Relaxed structures from a DFT study of interstitial Li in B4C (Cm)

They can include metastable forms and reference structures, such as a clean host or a free molecule. Learned potentials proposed many of the starting structures, and made any amorphous part.

A periodic cell (B252C63Li, charge +1), relaxed in r2SCAN:
316
Lattice="1.4589 0 13.2618 -10.6971 -8.391 -4.4211 10.6971 -8.391 4.4211" pbc="T T T"
B -8.305 -9.214 -3.086
B -8.319 -7.453 -3.074
B -5.358 -9.759 -2.15
B -5.377 -7.013 -2.15
B -4.489 -11.188 -1.633
B -8.882 -8.362 -1.625
B -4.501 -5.593 -1.633
B -6.282 -11.188 -1.518
B -6.297 -5.589 -1.519
C -5.246 -8.39 -1.324
B -2.222 -5.6 -0.855
B -2.207 -11.188 -0.845
B -6.585 -8.375 -0.836
C -3.549 -11.188 -0.343
C -7.93 -8.385 -0.344
C -3.555 -5.594 -0.34
B -0.018 -16.755 -0.008
C -2.646 -13.983 -0.028
B -4.376 -8.391 -0.001
C -2.646 -8.395 -0.028
B -0.018 -5.62 -0.008
C -2.645 -2.798 -0.027
B 0.868 -15.325 0.518
B 0.871 -12.62 0.522
B -3.504 -12.547 0.521
B -3.506 -9.829 0.522
B 0.872 -9.756 0.521
B -7.881 -9.748 0.517
B 0.867 -7.051 0.518
B -7.881 -7.023 0.524
B -3.505 -6.956 0.521
B -3.507 -4.234 0.522
B 0.85 -4.205 0.504
B 0.849 -1.389 0.505
B -2.001 -14.877 1.34
B -1.996 -13.08 1.341
B 2.381 -12.088 1.341
B -6.371 -10.286 1.336
B 2.382 -10.289 1.341
B -1.997 -9.296 1.342
B -2 -7.5 1.339
B -6.37 -6.493 1.341
B 2.377 -6.532 1.348
B 2.392 -4.771 1.335
B -1.998 -3.699 1.34
B -1.997 -1.895 1.34
B -0.579 -15.852 1.429
B -0.574 -12.095 1.43
B -0.573 -10.28 1.43
B -4.949 -9.3 1.429
B -4.949 -7.482 1.43
B -0.579 -6.524 1.429
B -0.589 -4.707 1.427
Li 2.082 -2.797 1.406
B -0.589 -0.887 1.427
B 0.937 -15.337 2.274
B -3.433 -12.56 2.27
B 0.943 -12.606 2.271
B 5.324 -12.56 2.271
B -7.808 -9.764 2.266
B -3.435 -9.815 2.271
B 0.944 -9.77 2.27
B 5.323 -9.816 2.272
B -7.808 -7.015 2.271
B -3.432 -6.97 2.27
B 0.936 -7.038 2.275
B 5.322 -6.971 2.27
B -3.432 -4.22 2.272
B 0.91 -4.221 2.282
B 5.339 -4.226 2.272
B 0.91 -1.373 2.283
B -2.559 -13.983 2.788
B 1.821 -11.188 2.788
B -2.559 -8.394 2.788
B 6.197 -8.392 2.788
B 1.815 -5.623 2.796
B -2.556 -2.797 2.787
B 0.022 -11.187 2.9
B -4.355 -8.391 2.9
B 4.4 -8.394 2.903
B 0.009 -5.618 2.906
C 1.068 -13.974 3.102
C -3.304 -11.188 3.097
C 5.451 -11.188 3.099
C -7.679 -8.392 3.094
C 1.068 -8.402 3.102
C -3.302 -5.595 3.096
C 5.451 -5.595 3.098
C 1.064 -2.797 3.085
B -0.273 -13.969 3.582
B -4.647 -11.188 3.572
B 4.107 -11.188 3.573
B -9.022 -8.386 3.571
B -0.274 -8.407 3.582
B 8.475 -8.385 3.566
B -4.646 -5.593 3.572
B 4.112 -5.61 3.585
B -0.281 -2.797 3.57
C -1.613 -13.984 4.08
C -5.987 -11.188 4.076
C 2.769 -11.188 4.078
C -1.614 -8.392 4.08
C 7.142 -8.391 4.081
C -5.984 -5.594 4.079
C 2.767 -5.6 4.077
C -1.61 -2.797 4.082
B 1.943 -13.979 4.42
C 3.677 -13.982 4.393
B -2.433 -11.187 4.417
C -0.7 -11.189 4.392
B 6.319 -11.187 4.419
B -6.81 -8.39 4.415
C -5.077 -8.391 4.391
B 1.943 -8.396 4.42
C 3.677 -8.396 4.393
B -2.436 -5.595 4.419
C -0.704 -5.602 4.396
B 6.321 -5.593 4.42
B 1.943 -2.796 4.42
C 3.677 -2.797 4.388
B -1.561 -12.623 4.942
B 2.819 -12.546 4.943
B -5.936 -9.826 4.938
B -1.559 -9.754 4.941
B 2.817 -9.83 4.944
B 7.192 -9.751 4.942
B -5.936 -6.954 4.939
B -1.563 -7.034 4.944
B 2.818 -6.962 4.944
B 7.19 -7.029 4.943
B -1.56 -4.161 4.944
B 2.814 -4.236 4.938
B -0.049 -15.878 5.762
B 4.327 -13.084 5.762
B -3.003 -12.097 5.849
B -0.049 -12.088 5.76
B -3.003 -10.279 5.85
B -0.048 -10.288 5.759
B -4.424 -9.29 5.758
B 4.327 -9.293 5.763
B -7.38 -7.479 5.849
B -4.426 -7.49 5.761
B 4.327 -7.492 5.761
B -0.05 -6.498 5.763
B -0.05 -4.697 5.761
B 1.369 -3.707 5.846
B 4.325 -3.699 5.757
B 1.37 -1.886 5.847
B -0.051 -0.898 5.761
B 1.372 -14.89 5.852
B 1.374 -13.073 5.853
B 5.749 -12.096 5.852
B 5.75 -10.279 5.852
B -7.38 -9.299 5.851
B 1.374 -9.302 5.853
B 1.373 -7.485 5.852
B -3.004 -6.503 5.851
B 5.747 -6.502 5.851
B -3.004 -4.685 5.853
B 5.748 -4.684 5.85
B -1.485 -12.61 6.689
B 2.892 -12.561 6.692
B -5.861 -9.808 6.686
B -1.484 -9.765 6.688
B 2.891 -9.814 6.693
B 7.266 -9.764 6.692
B -5.86 -6.964 6.689
B -1.486 -7.017 6.692
B 2.891 -6.97 6.691
B 7.264 -7.015 6.691
B -1.484 -4.172 6.692
B 2.888 -4.221 6.688
B 3.766 -13.985 7.209
B -0.608 -11.188 7.206
B -4.987 -8.389 7.208
B 3.766 -8.392 7.208
B -0.61 -5.596 7.209
B 3.763 -2.798 7.204
B 1.969 -13.983 7.322
B -2.403 -11.187 7.316
B 6.344 -11.187 7.323
B -6.784 -8.381 7.318
B 1.97 -8.391 7.322
B 10.706 -8.366 7.327
B -2.407 -5.594 7.322
B 6.342 -5.593 7.321
B 1.967 -2.797 7.319
C -1.352 -13.983 7.515
C -5.715 -11.188 7.509
C 3.021 -11.188 7.518
C -1.352 -8.393 7.515
C 7.395 -8.389 7.517
C -5.731 -5.593 7.517
C 3.018 -5.593 7.515
C -1.353 -2.797 7.517
B 1.678 -11.188 7.992
B -2.695 -8.381 7.984
B 6.051 -8.392 7.993
B 1.675 -5.599 7.992
C 0.339 -11.188 8.497
C -4.033 -8.387 8.495
C 4.713 -8.391 8.5
C 0.338 -5.594 8.5
B -0.485 -13.984 8.837
C 1.247 -13.985 8.813
B -4.848 -11.188 8.829
C -3.118 -11.188 8.809
B 3.889 -11.188 8.839
C 5.622 -11.189 8.814
C -7.511 -8.367 8.809
B -0.485 -8.391 8.837
C 1.247 -8.392 8.813
B 8.261 -8.389 8.84
C 9.993 -8.385 8.817
B -4.861 -5.589 8.837
C -3.129 -5.593 8.814
B 3.887 -5.594 8.836
C 5.62 -5.595 8.812
B -0.484 -2.796 8.84
C 1.249 -2.798 8.815
B 0.385 -15.42 9.362
B -3.968 -12.63 9.352
B 4.761 -12.624 9.363
B 0.389 -12.548 9.359
B 0.387 -9.828 9.36
B 4.763 -9.752 9.362
B 9.136 -9.824 9.366
B -3.966 -9.747 9.351
B -3.99 -7.027 9.363
B 0.387 -6.956 9.361
B 4.76 -7.031 9.361
B 9.136 -6.952 9.364
B -3.986 -4.155 9.362
B 0.386 -4.235 9.364
B 4.763 -4.159 9.358
B 0.388 -1.359 9.363
B 1.895 -14.884 10.181
B 1.897 -13.083 10.179
B -2.468 -12.088 10.179
B 6.272 -12.089 10.183
B -2.468 -10.288 10.179
B 6.272 -10.288 10.182
B 1.897 -9.294 10.18
B 1.896 -7.493 10.181
B -2.48 -6.495 10.182
B 6.27 -6.496 10.182
B -2.478 -4.693 10.183
B 6.274 -4.696 10.178
B 1.895 -3.699 10.185
B 1.896 -1.896 10.185
B -1.059 -14.892 10.27
B -1.052 -13.075 10.269
B 3.318 -12.096 10.272
B 3.319 -10.279 10.272
B -5.385 -10.246 10.264
B -1.052 -9.3 10.269
B 7.693 -9.299 10.273
B -1.058 -7.484 10.271
B 7.693 -7.481 10.273
B -5.43 -6.49 10.272
B 3.316 -6.505 10.27
B 3.318 -4.685 10.272
B -1.056 -3.706 10.273
B -1.055 -1.887 10.274
B 0.457 -15.402 11.109
B 0.461 -12.56 11.109
B 4.835 -12.609 11.112
B 0.46 -9.816 11.11
B 4.837 -9.767 11.111
B 9.211 -9.812 11.114
B 0.458 -6.973 11.108
B 4.835 -7.021 11.11
B 9.212 -6.967 11.112
B 0.46 -4.222 11.115
B 4.838 -4.177 11.106
B 0.461 -1.372 11.114
B 1.334 -13.981 11.626
B 5.712 -11.188 11.629
B 1.334 -8.396 11.626
B 10.087 -8.39 11.63
B 5.71 -5.597 11.629
B 1.331 -2.797 11.633
B -0.462 -13.981 11.742
B 3.914 -11.187 11.743
B -0.462 -8.393 11.742
B 8.29 -8.389 11.743
B 3.913 -5.603 11.739
B -0.464 -2.796 11.746
C 0.591 -11.188 11.936
C 4.966 -8.392 11.938
C 0.583 -5.6 11.934
B 3.612 -2.797 12.299
B 3.621 -13.97 12.407
B 8 -11.188 12.412
B 3.621 -8.406 12.407
B 8.002 -5.604 12.405
C 2.283 -13.976 12.915
C 6.662 -11.188 12.919
C 2.283 -8.4 12.915
C 11.035 -8.391 12.921
C 6.664 -5.598 12.916
C 2.309 -2.797 12.929
C 3.191 -11.189 13.235
C 7.568 -8.393 13.235
C 3.186 -5.619 13.23
B 1.457 -11.187 13.259
B 5.835 -8.395 13.258
B 6.709 -9.83 13.784
B 6.708 -6.959 13.783
B 8.218 -9.293 14.605
B 8.218 -7.491 14.603
B 5.266 -13.07 14.692
B 5.265 -9.305 14.692
B 5.267 -7.495 14.693
B 5.312 -3.74 14.685
C 11.28 -8.385 16.355

A periodic cell (B252C63Li, charge -1), relaxed in r2SCAN:
316
Lattice="1.4589 0 13.2618 -10.6971 -8.391 -4.4211 10.6971 -8.391 4.4211" pbc="T T T"
B -8.309 -9.292 -3.073
B -8.316 -7.491 -3.072
B -5.37 -9.766 -2.136
B -5.372 -7.021 -2.134
B -4.496 -11.189 -1.619
B -8.882 -8.393 -1.629
B -4.5 -5.596 -1.626
B -6.294 -11.189 -1.512
B -6.296 -5.596 -1.514
C -5.243 -8.393 -1.306
B -2.212 -11.189 -0.836
B -6.589 -8.388 -0.838
B -2.213 -5.6 -0.845
C -3.548 -11.181 -0.326
C -7.931 -8.39 -0.342
C -3.551 -5.596 -0.339
C -2.624 -2.802 -0.073
C -2.646 -13.985 -0.017
B -0.008 -11.19 0.007
B -4.376 -8.383 0.019
C -2.645 -8.38 -0.007
B 0.001 -5.598 0
B 0.867 -15.34 0.527
B 0.862 -12.623 0.531
B -3.504 -12.549 0.533
B -3.504 -9.819 0.54
B 0.868 -9.754 0.527
B -7.88 -9.749 0.523
B -7.883 -7.028 0.521
B 0.872 -7.035 0.527
B -3.512 -6.94 0.549
B -3.503 -4.227 0.501
B 0.873 -4.159 0.521
B 0.888 -1.436 0.516
B 2.378 -12.093 1.343
B -6.371 -10.281 1.347
B 2.379 -10.29 1.34
B -6.376 -6.492 1.35
B 2.381 -6.492 1.345
B 2.381 -4.691 1.347
B -1.986 -3.701 1.308
B -1.955 -1.887 1.266
B -0.578 -15.88 1.43
B -2.016 -14.905 1.364
B -2 -13.096 1.353
B -0.578 -12.099 1.443
B -0.577 -10.275 1.44
B -4.948 -9.29 1.445
B -1.998 -9.275 1.358
B -2.009 -7.468 1.37
B -0.572 -6.501 1.437
B -0.571 -4.688 1.426
B -0.55 -0.911 1.408
B -4.955 -7.472 1.45
B -3.441 -4.188 2.248
B 0.938 -15.363 2.274
B -3.435 -12.567 2.28
B 0.942 -12.61 2.278
B 5.321 -12.567 2.26
B -7.811 -9.764 2.272
B -3.434 -9.803 2.287
B 0.945 -9.767 2.274
B 5.318 -9.808 2.256
B -7.82 -7.02 2.267
B 0.945 -7.016 2.275
B 5.319 -6.964 2.265
B -3.461 -6.928 2.314
B 0.941 -4.17 2.272
B 5.325 -4.22 2.28
B 0.946 -1.424 2.268
B -2.517 -2.751 2.69
B -2.573 -14.001 2.797
B 1.824 -11.188 2.792
B -2.565 -8.371 2.806
B 6.195 -8.383 2.772
B 1.819 -5.59 2.792
B 0.023 -11.188 2.909
B -4.36 -8.378 2.921
B 4.398 -8.388 2.896
B 0.022 -5.594 2.902
C 1.064 -13.987 3.099
C -3.299 -11.186 3.105
C 5.45 -11.188 3.065
C -7.68 -8.394 3.102
C 1.074 -8.391 3.098
C 5.452 -5.595 3.102
C 1.07 -2.796 3.1
C -3.387 -5.537 3.16
B 8.496 -8.357 3.546
B -0.28 -13.991 3.578
B -4.643 -11.192 3.575
B 4.114 -11.185 3.567
B -9.023 -8.388 3.572
B -0.267 -8.402 3.576
B 4.11 -5.598 3.583
B -0.273 -2.8 3.571
B -4.724 -5.414 3.78
C 7.157 -8.358 4.039
C -1.618 -13.991 4.084
C -5.982 -11.187 4.078
C 2.779 -11.185 4.082
C -1.604 -8.399 4.087
C -6.084 -5.683 4.107
C 2.768 -5.59 4.079
C -1.616 -2.799 4.066
B 1.941 -13.984 4.416
C 3.677 -13.984 4.398
B -2.43 -11.192 4.426
C -0.698 -11.193 4.4
B 6.338 -11.177 4.365
B -6.815 -8.415 4.432
C -5.077 -8.408 4.41
B 1.947 -8.39 4.419
C 3.677 -8.377 4.391
B -2.435 -5.608 4.44
C -0.702 -5.607 4.398
B 6.319 -5.593 4.428
Li -3.472 -3.451 4.369
B 1.945 -2.795 4.419
C 3.679 -2.793 4.398
B -1.562 -12.631 4.949
B 2.821 -12.549 4.946
B 2.832 -9.822 4.947
B 7.239 -9.734 4.861
B 2.815 -6.951 4.944
B 2.821 -4.231 4.943
B -5.933 -9.84 4.95
B -1.555 -9.758 4.951
B -5.949 -6.998 4.959
B -1.551 -7.046 4.952
B 7.183 -7.031 4.959
B -1.535 -4.184 4.964
B 5.79 -10.231 5.739
B -0.062 -15.886 5.752
B 1.363 -14.894 5.842
B 1.373 -13.074 5.847
B 4.329 -13.079 5.771
B -0.048 -12.093 5.764
B 5.751 -12.064 5.811
B -0.042 -10.293 5.767
B -4.425 -9.307 5.772
B 4.346 -9.263 5.754
B -4.429 -7.51 5.776
B 1.377 -7.488 5.85
B 4.324 -7.474 5.766
B -0.04 -6.505 5.764
B -0.036 -4.701 5.774
B 4.329 -3.692 5.764
B 1.371 -1.888 5.849
B -0.054 -0.901 5.756
B -3 -12.097 5.861
B -2.997 -10.285 5.861
B -7.378 -9.322 5.861
B 1.383 -9.305 5.852
B -7.385 -7.513 5.871
B -2.984 -6.54 5.872
B 5.742 -6.498 5.862
B 5.748 -4.683 5.857
B 1.379 -3.704 5.852
B -2.984 -4.758 5.957
B 7.35 -9.701 6.578
B -1.482 -12.615 6.696
B 2.891 -12.559 6.697
B -5.861 -9.83 6.701
B -1.477 -9.776 6.7
B 2.909 -9.811 6.697
B 7.216 -7.051 6.737
B -5.868 -7.004 6.709
B -1.464 -7.039 6.704
B 2.886 -6.963 6.691
B -1.464 -4.19 6.716
B 2.892 -4.216 6.691
B 3.742 -13.998 7.217
B -0.595 -11.195 7.215
B 6.355 -11.046 7.163
B -4.986 -8.412 7.22
B 3.77 -8.366 7.229
B -0.585 -5.612 7.221
B 3.765 -2.794 7.21
B 1.954 -13.985 7.313
B -2.397 -11.194 7.332
B -6.783 -8.414 7.331
B 1.971 -8.395 7.321
B 10.712 -8.399 7.317
B 6.331 -5.6 7.335
B 1.969 -2.797 7.32
B -2.371 -5.63 7.358
C -1.358 -13.993 7.514
C -5.722 -11.192 7.535
C 3.059 -11.188 7.529
C -1.346 -8.407 7.529
C 7.276 -8.434 7.524
C 3.024 -5.583 7.517
C -1.356 -2.805 7.519
C -5.751 -5.673 7.575
B 1.724 -11.183 8.023
B -2.691 -8.405 8.002
B 1.69 -5.604 8.004
B 5.918 -8.912 8.111
C 0.364 -11.19 8.498
C 5.722 -10.481 8.524
C -4.031 -8.401 8.508
C 0.354 -5.607 8.512
C 4.63 -8.271 8.55
B -0.488 -13.988 8.838
C 1.244 -13.992 8.81
C -3.121 -11.19 8.827
B 4.063 -11.177 8.787
B -9.226 -8.389 8.832
C -7.497 -8.393 8.819
C 1.254 -8.396 8.823
B 8.202 -8.41 8.814
C 9.975 -8.395 8.802
C -3.117 -5.612 8.83
C 5.615 -5.575 8.827
B -0.484 -2.801 8.836
C 1.248 -2.801 8.81
B -4.854 -11.189 8.851
B -0.479 -8.401 8.851
B -4.855 -5.619 8.856
B 3.877 -5.561 8.854
B 0.386 -15.424 9.363
B 4.805 -12.737 9.427
B -3.984 -12.625 9.372
B 0.39 -12.55 9.359
B -3.98 -9.756 9.376
B 0.394 -9.834 9.371
B 9.131 -9.813 9.357
B 4.625 -9.606 9.376
B -3.982 -7.045 9.38
B 0.393 -6.965 9.375
B 4.748 -6.971 9.353
B 9.115 -6.974 9.351
B -3.986 -4.167 9.354
B 0.393 -4.239 9.36
B 4.76 -4.144 9.374
B 0.388 -1.362 9.357
B 6.284 -10.347 10.12
B 1.9 -14.893 10.184
B 1.905 -13.087 10.159
B -2.475 -12.09 10.194
B 3.36 -12.129 10.231
B -2.474 -10.29 10.197
B 1.903 -9.308 10.196
B 1.903 -7.494 10.192
B -2.476 -6.505 10.199
B 6.262 -6.486 10.185
B -2.477 -4.702 10.185
B 6.27 -4.686 10.192
B 1.897 -3.694 10.183
B 1.894 -1.903 10.18
B -1.058 -14.894 10.27
B -1.054 -13.077 10.273
B -5.427 -10.279 10.281
B 3.317 -10.315 10.286
B -1.052 -9.305 10.283
B 7.686 -9.314 10.293
B -1.053 -7.49 10.283
B 7.676 -7.491 10.266
B -5.427 -6.513 10.288
B 3.314 -6.477 10.286
B 3.316 -4.667 10.288
B -1.053 -3.713 10.262
B -1.057 -1.89 10.263
B 6.212 -12.312 10.355
B 0.463 -15.405 11.11
B 0.467 -12.562 11.107
B 0.461 -9.818 11.122
B 4.836 -9.778 11.1
B 9.212 -9.819 11.108
B 0.464 -6.975 11.121
B 4.83 -7.005 11.11
B 9.202 -6.976 11.102
B 0.465 -4.225 11.105
B 4.835 -4.165 11.124
B 0.462 -1.376 11.105
B 4.773 -12.679 11.182
B 1.338 -13.98 11.626
B 5.708 -11.232 11.61
B 1.34 -8.397 11.639
B 10.082 -8.394 11.623
B 5.707 -5.59 11.635
B 1.335 -2.799 11.624
B -0.46 -13.983 11.746
B 3.911 -11.201 11.745
B 8.286 -8.394 11.737
B -0.453 -2.808 11.718
B -0.459 -8.392 11.758
B 3.912 -5.589 11.751
C 0.587 -11.194 11.944
C 4.966 -8.392 11.932
C 0.589 -5.595 11.94
B 3.609 -13.988 12.447
B 7.99 -11.182 12.4
B 3.624 -8.404 12.401
B 7.995 -5.598 12.407
B 3.626 -2.805 12.411
C 2.263 -13.979 12.929
C 6.656 -11.188 12.913
C 2.29 -8.394 12.927
C 11.031 -8.392 12.915
C 6.66 -5.588 12.923
C 2.286 -2.8 12.915
C 3.184 -11.19 13.235
C 7.565 -8.388 13.228
C 3.191 -5.594 13.241
B 5.829 -8.388 13.252
B 6.704 -9.825 13.773
B 6.704 -6.952 13.778
B 8.214 -9.288 14.594
B 8.213 -7.487 14.593
B 5.265 -13.085 14.692
B 5.261 -9.298 14.685
B 5.261 -7.48 14.688
B 5.268 -3.706 14.7
C 11.302 -8.394 16.352

A periodic cell (B252C63Li, charge -2, atomic moments summing to 0.6 μB), relaxed in r2SCAN:
316
Lattice="1.4589 0 13.2618 -10.6971 -8.391 -4.4211 10.6971 -8.391 4.4211" pbc="T T T"
B -8.307 -9.291 -3.073
B -8.312 -7.49 -3.073
B -5.369 -9.764 -2.135
B -5.372 -7.019 -2.134
B -4.495 -11.187 -1.618
B -8.879 -8.393 -1.63
B -4.5 -5.594 -1.626
B -6.293 -11.188 -1.512
B -6.296 -5.594 -1.514
C -5.241 -8.39 -1.305
B -2.212 -11.185 -0.831
B -6.586 -8.382 -0.835
B -2.214 -5.596 -0.842
C -3.55 -11.175 -0.324
C -7.929 -8.39 -0.342
C -3.553 -5.591 -0.337
C -2.618 -2.803 -0.076
C -2.644 -13.978 -0.017
B -0.008 -11.189 0.008
B -4.375 -8.378 0.021
C -2.645 -8.376 -0.002
B 0.873 -15.339 0.526
B 0.861 -12.624 0.531
B -3.502 -12.543 0.534
B -3.505 -9.814 0.544
B 0.871 -9.757 0.524
B -7.877 -9.748 0.523
B -7.881 -7.028 0.522
B 0.875 -7.038 0.524
B -3.505 -4.223 0.506
B 0.876 -4.159 0.519
B 0.891 -1.435 0.515
B -3.514 -6.932 0.555
B 2.378 -12.092 1.344
B -6.368 -10.28 1.347
B 2.381 -10.292 1.34
B 2.382 -6.493 1.344
B 2.383 -4.691 1.345
B -1.982 -3.698 1.302
B -1.947 -1.885 1.262
B -0.573 -15.877 1.428
B -2.011 -14.898 1.36
B -1.998 -13.089 1.354
B -0.578 -12.095 1.443
B -0.576 -10.271 1.44
B -4.948 -9.285 1.448
B -1.999 -9.268 1.364
B -2.015 -7.458 1.379
B -6.374 -6.489 1.352
B -0.572 -6.5 1.437
B -0.569 -4.687 1.422
B -0.545 -0.908 1.406
B -4.955 -7.466 1.453
B 0.942 -15.362 2.273
B -3.433 -12.562 2.282
B 0.942 -12.609 2.279
B 5.321 -12.565 2.259
B -7.808 -9.763 2.272
B -3.435 -9.794 2.292
B 0.948 -9.766 2.273
B 5.318 -9.807 2.255
B -7.819 -7.016 2.267
B 0.946 -7.016 2.273
B 5.319 -6.963 2.263
B -3.476 -6.906 2.33
B -3.438 -4.179 2.253
B 0.944 -4.17 2.27
B 5.325 -4.219 2.281
B 0.95 -1.423 2.267
B -2.508 -2.747 2.683
B -2.569 -13.995 2.796
B 1.825 -11.188 2.793
B -2.57 -8.361 2.812
B 6.194 -8.382 2.771
B 1.82 -5.591 2.79
B 0.024 -11.185 2.909
B -4.364 -8.368 2.925
B 4.397 -8.386 2.893
B 0.023 -5.593 2.901
C 1.066 -13.986 3.099
C -3.298 -11.18 3.107
C 5.451 -11.186 3.065
C -7.678 -8.394 3.102
C 1.074 -8.39 3.098
C 5.453 -5.594 3.101
C 1.075 -2.796 3.097
C -3.42 -5.515 3.179
B 8.496 -8.357 3.543
B -0.276 -13.989 3.581
B -4.642 -11.188 3.578
B 4.118 -11.184 3.575
B -9.021 -8.382 3.572
B -0.267 -8.4 3.579
B 4.112 -5.6 3.583
B -0.269 -2.805 3.566
B -4.756 -5.286 3.848
C 7.157 -8.352 4.036
C -1.614 -13.989 4.085
C -5.982 -11.187 4.078
C 2.78 -11.186 4.082
C -1.603 -8.397 4.09
C -6.103 -5.702 4.119
C 2.769 -5.588 4.078
C -1.608 -2.797 4.064
B 1.944 -13.985 4.417
C 3.68 -13.985 4.4
B -2.426 -11.189 4.427
C -0.693 -11.191 4.402
B 6.342 -11.172 4.364
B -6.817 -8.418 4.435
C -5.078 -8.406 4.414
B 1.949 -8.389 4.419
C 3.678 -8.373 4.388
B -2.446 -5.596 4.441
C -0.702 -5.604 4.396
B 6.322 -5.588 4.429
Li -3.467 -3.429 4.367
B 1.947 -2.794 4.418
C 3.681 -2.792 4.397
B -1.557 -12.628 4.95
B 2.824 -12.549 4.948
B 2.837 -9.819 4.947
B 7.244 -9.73 4.856
B 2.817 -6.95 4.942
B 2.823 -4.229 4.942
B -5.933 -9.841 4.951
B -1.551 -9.757 4.954
B -5.957 -7.001 4.957
B -1.556 -7.04 4.95
B 7.187 -7.025 4.955
B -1.531 -4.183 4.961
B 5.795 -10.223 5.736
B -0.057 -15.885 5.751
B 1.364 -14.893 5.842
B 1.375 -13.075 5.846
B 4.332 -13.078 5.777
B -0.044 -12.092 5.767
B 5.753 -12.055 5.813
B -0.036 -10.292 5.77
B -4.425 -9.306 5.774
B 4.351 -9.259 5.751
B -4.432 -7.508 5.777
B 1.379 -7.486 5.848
B 4.328 -7.471 5.765
B -0.04 -6.504 5.761
B -0.035 -4.701 5.772
B 4.331 -3.69 5.763
B 1.375 -1.887 5.848
B -0.049 -0.9 5.757
B -2.997 -12.096 5.86
B -2.995 -10.285 5.862
B -7.379 -9.325 5.864
B 1.389 -9.302 5.852
B -7.388 -7.518 5.875
B -2.986 -6.536 5.873
B 5.746 -6.494 5.861
B 5.751 -4.68 5.858
B 1.381 -3.704 5.85
B -2.988 -4.75 5.966
B 7.364 -9.692 6.571
B -1.478 -12.613 6.698
B 2.89 -12.559 6.696
B -5.861 -9.831 6.703
B -1.473 -9.776 6.702
B 2.917 -9.812 6.695
B -5.87 -7.004 6.707
B -1.463 -7.037 6.702
B 2.889 -6.964 6.691
B 7.227 -7.041 6.73
B -1.46 -4.188 6.714
B 2.895 -4.216 6.69
B 3.745 -14.001 7.226
B -0.587 -11.195 7.22
B 6.357 -11.025 7.165
B -4.988 -8.411 7.22
B 3.78 -8.365 7.23
B -0.584 -5.612 7.22
B 3.767 -2.794 7.209
B 1.954 -13.983 7.314
B -2.394 -11.193 7.333
B -6.783 -8.414 7.332
B 1.977 -8.397 7.319
B 10.716 -8.397 7.316
B 6.335 -5.598 7.335
B 1.971 -2.797 7.318
B -2.369 -5.629 7.357
C -1.357 -13.993 7.515
C -5.719 -11.193 7.536
C 3.055 -11.188 7.513
C -1.344 -8.405 7.529
C 7.299 -8.415 7.509
C 3.027 -5.582 7.517
C -1.357 -2.804 7.519
C -5.749 -5.669 7.566
B -2.691 -8.4 7.998
B 1.693 -5.608 8.001
B 1.746 -11.201 8.078
B 5.955 -8.898 8.121
C 0.365 -11.195 8.508
C 5.783 -10.424 8.513
C -4.029 -8.4 8.507
C 0.356 -5.609 8.51
C 4.642 -8.277 8.55
B -0.492 -13.991 8.841
C 1.24 -13.996 8.814
C -3.118 -11.189 8.828
B 4.048 -11.193 8.779
B -9.222 -8.388 8.832
C -7.493 -8.392 8.821
C 1.254 -8.398 8.821
B 8.208 -8.408 8.81
C 9.981 -8.395 8.801
C -3.116 -5.611 8.829
C 5.619 -5.577 8.828
B -0.487 -2.801 8.836
C 1.249 -2.801 8.808
B -4.851 -11.188 8.851
B -0.479 -8.401 8.852
B -4.858 -5.617 8.851
B 3.881 -5.564 8.854
B 0.385 -15.425 9.366
B 4.788 -12.711 9.385
B -3.981 -12.625 9.373
B 0.387 -12.555 9.366
B -3.978 -9.754 9.376
B 0.389 -9.837 9.374
B 9.137 -9.811 9.356
B 4.601 -9.631 9.366
B -3.981 -7.042 9.378
B 0.394 -6.966 9.375
B 4.75 -6.98 9.353
B 9.119 -6.974 9.351
B -3.985 -4.165 9.352
B 0.395 -4.24 9.358
B 4.763 -4.146 9.373
B 0.389 -1.363 9.357
B 6.308 -10.373 10.115
B 1.894 -14.898 10.193
B 1.9 -13.093 10.177
B -2.475 -12.09 10.196
B -2.473 -10.289 10.198
B 1.902 -9.313 10.19
B 1.904 -7.496 10.19
B -2.475 -6.503 10.2
B 6.265 -6.488 10.184
B -2.477 -4.702 10.185
B 6.272 -4.687 10.193
B 1.898 -3.695 10.182
B 1.895 -1.906 10.181
B -1.062 -14.898 10.274
B -1.057 -13.081 10.274
B 3.327 -12.131 10.253
B -5.425 -10.278 10.281
B 3.304 -10.334 10.256
B -1.053 -9.302 10.285
B 7.692 -9.321 10.296
B -1.052 -7.489 10.283
B 7.68 -7.493 10.265
B -5.427 -6.511 10.285
B 3.316 -6.479 10.284
B 3.319 -4.669 10.287
B -1.052 -3.715 10.261
B -1.056 -1.89 10.262
B 6.237 -12.275 10.359
B 0.455 -15.409 11.115
B 0.462 -12.566 11.111
B 0.459 -9.817 11.123
B 4.857 -9.781 11.078
B 9.219 -9.817 11.107
B 0.466 -6.976 11.121
B 4.832 -7.008 11.11
B 9.205 -6.975 11.102
B 0.466 -4.226 11.103
B 4.836 -4.167 11.124
B 0.463 -1.378 11.104
B 4.791 -12.678 11.159
B 1.329 -13.987 11.633
B 5.677 -11.227 11.631
B 1.343 -8.399 11.637
B 10.088 -8.393 11.623
B 5.708 -5.591 11.634
B 1.336 -2.801 11.623
B -0.465 -13.985 11.75
B 3.904 -11.221 11.742
B 8.29 -8.393 11.736
B 3.914 -5.591 11.749
B -0.452 -2.81 11.718
B -0.458 -8.39 11.76
C 0.585 -11.194 11.946
C 4.972 -8.395 11.923
C 0.588 -5.596 11.94
B 3.605 -13.966 12.417
B 7.978 -11.179 12.376
B 3.63 -8.421 12.386
B 7.996 -5.6 12.405
B 3.629 -2.804 12.407
C 2.265 -13.98 12.929
C 6.652 -11.187 12.915
C 2.297 -8.397 12.924
C 11.034 -8.392 12.917
C 6.661 -5.587 12.923
C 2.288 -2.799 12.913
C 3.185 -11.197 13.233
B 5.828 -8.389 13.248
C 7.566 -8.39 13.226
C 3.192 -5.596 13.24
B 1.462 -5.6 13.261
B 6.705 -9.826 13.772
B 6.704 -6.954 13.776
B 8.214 -9.288 14.594
B 8.211 -7.488 14.592
B 5.265 -13.084 14.69
B 5.261 -9.298 14.683
B 5.262 -7.48 14.685
B 5.27 -3.705 14.7
C 11.304 -8.399 16.354
